compound; system; method; remark; relaxation energy (charge +1, from the geometry of charge 0) [eV]; Huang Rhys factor (charge +1, from the geometry of charge 0); effective phonon energy (charge +1, along the +1/0 configuration coordinate) [meV]; relaxation energy (charge 0, from the geometry of charge +1) [eV]; Huang Rhys factor (charge 0, from the geometry of charge +1); effective phonon energy (charge 0, along the +1/0 configuration coordinate) [meV]
alpha-alumina; substitutional Zn on the Al site, total magnetization (μB): 2 for q = +1, 1 for q = 0; r2SCAN meta-GGA; such values missed their lab check; 0.57; 7.2; 51; 0.61; 7.4; 57